r²SCAN+rVV10 gives the reaction RuCpEt(CO)2 → Ru(C5H5)(CO)2* + Et* (RuCpEt(CO)2 = dicarbonyl(cyclopentadienyl)(ethyl)ruthenium) on hydroxylated m-ZrO₂(-111) with 4.5 bridging OH/nm² (1.33 nm² cell) (remark: not checked against measurements) a final-state energy with products adsorbed, relative to reactants at infinite separation of 0.27 eV. RPBE//rev-vdW-DF2 gives CH₃CHCH* → CH₂CHCH* + H* on the Si-terminated tetragonal WSi₂(112) surface (remark: not checked against measurements) a ΔE_rxn (species adsorbed separately) of 0.08 eV. r²SCAN+rVV10 gives the reaction Si-CH3 + H2 → Si-H + CH4 of one molecule with one Si-CH3 bond in porous OSG (SiCOH) network of composition Si₂₇C₁₈O₄₅H₅₄ with three Si atoms for every two methyl groups (at one 1.83 Å bond picked as typical, with the attacked Si bonded to 3 O and 1 C, and the leaving C to 3 H and 1 Si at angles of 110°, 110° and 112° to the bond) (remark: this method missed its lab check on reaction energies; the glass is a bond-switching model) an E_products − E_reactants (free molecule and empty glass as reactants, byproduct removed to the gas phase) of -0.04 eV. rev-vdW-DF2 predicts that the reaction Al(CH3CH(CH2)CH3)(CH3CH(CH3)O)* → Al(CH3CH(CH3)O)* + CH3CH(CH2)CH3* on Al-terminated γ-TiAl(110) (remark: this method puts whole depositions too far uphill) has a ΔE_rxn (species adsorbed separately) of 0.91 eV. r²SCAN+rVV10//rev-vdW-DF2 gives the reaction Co(Me-amd)2* → Co(Me-amd)* + Me-amd* on Co/Si-terminated CoSi(100) (Me-amd: N,N'-dimethylacetamidinate) (remark: this method puts whole depositions too far uphill; the energy of spin polarization is rev-vdW-DF2's; may be bound too weakly, as this method favours another spin; the slab's lower magnetic state isn't used) a ΔE_rxn (species adsorbed separately) of -0.19 eV. optB88-vdW//rev-vdW-DF2 predicts that dissociation of adsorbed TaI₅ into TaI₄* and I* on Si-terminated TaSi₂(10-12) (remark: this method puts whole depositions too far uphill; the surface itself rearranges) has a ΔE_rxn (species adsorbed separately) of -1.29 eV. RPBE//r²SCAN+rVV10 predicts that the reaction Cl* + H* → HCl(g) (recombinative desorption) at the two atoms of one dimer (Si-Cl and Si-H) on otherwise H-covered Si(001)-2×1, with one Ge atom in the nearest like top site that isn't bonded to the site (2.36 nm² cell) (remark: not checked against measurements) has a reaction energy to the separated products of 2.50 eV. r²SCAN+rVV10//rev-vdW-DF2 gives the elementary step RuH(PF₂)₂(PF₃)₂* + * → Ru(PF₂)₂(PF₃)₂* + H* on Ru(0001) (remark: this method puts whole depositions too far uphill; a bond is so stretched that an adsorbate may be little more than its pieces) a ΔE_rxn (species adsorbed separately) of -0.22 eV.